Formula & Symmetry & Method & Occupation n_2p per O atom & Mean energy of the filled oxygen 2p states measured from the valence band edge [eV] \\
\hline
C30H24O4P2 & P-1 & r2SCAN+rVV10 & 4.8 & -3.20 \\